Formula, Symmetry, Method, Lattice contribution to the a-axis thermal conductivity at 300 K (HSE06 + BTE) [W/(m·K)], Lattice thermal conductivity along the b axis at 300 K from the Boltzmann transport equation with HSE06 [W/(m·K)], "Lattice thermal conductivity along the c axis at 300 K (BTE, HSE06) [W/(m·K)]", Thermal-conductivity-weighted median phonon mean free path at 300 K from HSE06 BTE calculations [nm], "Average isotopically pure lattice thermal conductivity at 300 K (BTE, HSE06) [W/(m·K)]", 4ph share of the total scattering rate of heat-carrying phonons at 300 K (HSE06 phonon BTE) [%]
Ca6ZrO8, Fm-3m, HSE, 6.89, 6.89, 6.89, 50.1, 6.98, 5.0
GeSi7, P-43m, HSE, 70.88, 70.88, 70.88, 362.6, 78.97, 5.0